Computed values

PBEsol gives LaLuO3 (perovskite) (monodomain P21/c phase under (111) epitaxial strain of +2%, referred to pseudocubic axes a ≤ b ≤ c, fixed-strain response at 0 K) (remark: not checked against measurements) a lowest eigenvalue of ε(0) of 27.5, a middle eigenvalue of the static dielectric tensor of 31.0 and a max. principal static k-value of 37.3. rev-vdW-DF2 gives an ordered monolayer of the carboxylic acid C8H8O2 (R-COOH → RCOO* + H*, R = benzyl, H* on a surface anion) on unfunctionalized AlN(10-10) (1-molecule cell, 3.24 molecules/nm²) (remark: this kind of calculation missed its lab check; such changes were mostly too negative) a vacuum level shift ΔE_vac on coating, excluding band bending of -1.35 eV.